First-principles data

PET-OMat-S (machine-learned potential) predicts that the (10-10) surface of TaC (P63mc) (5.9 Å film) has a specific surface energy of 1.85 J/m2. Experiment gives TaC (phase not stated) a mean surface energy of 1.29 J/m² (1373 K).
DFT (PBEsol) gives the (010) surface of In3GaP2As2 (Cm) (6.2 Å film) a specific surface energy of 0.67 J/m2.
EAM (force field) gives the (0 0 1) aluminium surface (4.0-Å-thick slab) a specific surface energy of 1.08 J/m2. Measurements on Al (fcc, Fm-3m) find a mean surface energy of 1.14 J/m².
DFT (PBE) gives the (11-20) potassium bismuthate surface (R-3c) (9.1-Å-thick slab) a specific surface energy of 0.65 J/m2.
DFT (PBEsol) predicts that the (0001) alpha-quartz silicon(IV) oxide surface (5.5-Å-thick slab) (remark: doubtful: it includes the strain energy of another functional's geometry) has a specific surface energy of 2.34 J/m2. In the lab, SiO2 (quartz, P3121) shows a mean surface energy of 0.78 J/m² (powder).
DFT (PBEsol) predicts that the (001) surface of W2MoSi6 (C222) (19.9 Å film) (remark: doubtful: it includes the strain energy of another functional's geometry) has a specific surface energy of 2.23 J/m2.
optB86b-vdW predicts that the (0 1 0) pyrite-type palladium diselenide surface (6.3-Å-thick slab) (remark: doubtful: it includes the strain energy of another functional's geometry) has a specific surface energy of 0.53 J/m2.
PET-OMat-S (machine-learned potential) gives the (010) surface of RbAgHfTe3 (P21/m) (4.2 Å film) a specific surface energy of 0.15 J/m2.
WC gives the (11-20) surface of InAlPSb (P3m1) (6.4 Å film) (remark: doubtful: it includes the strain energy of another functional's geometry) a specific surface energy of 0.41 J/m2.
r2SCAN meta-GGA predicts that the (1 0 0) Pd$_2$Au$_3$Ag surface (C2/m) (4.6-Å-thick slab) has a specific surface energy of 1.11 J/m2.
PET-OMAD-S (machine-learned potential) predicts that the (11-20) ordered Sc$_{0.5}$Al$_{0.5}$N surface (P3m1) (8.3-Å-thick slab) has a specific surface energy of 1.52 J/m2.
r2SCAN meta-GGA predicts that the (1 0 0) BAl$_2$P$_2$As surface (Imm2) (7.3-Å-thick slab) has a specific surface energy of 0.97 J/m2.
DFT (PBE) gives the (1 0 0) lanthanum silver oxysulfide surface (P4/nmm) (8.2-Å-thick slab) a specific surface energy of 0.75 J/m2.
DFT (PBE) gives the (11-20) surface of AlB2-type TiB2 (P6/mmm) (10.6 Å film) (remark: doubtful: it includes the strain energy of another functional's geometry) a specific surface energy of 4.06 J/m2.
r2SCAN meta-GGA predicts that the (11-20) Mg$_2$Sn$_2$As$_3$ surface (R3m) (4.1-Å-thick slab) (remark: doubtful: it includes the strain energy of another functional's geometry) has a specific surface energy of 0.43 J/m2.
RPBE predicts that the (1 1 1) elemental manganese surface (Fm-3m) (14.2-Å-thick slab) (remark: doubtful: it includes the strain energy of another functional's geometry) has a specific surface energy of 2.56 J/m2.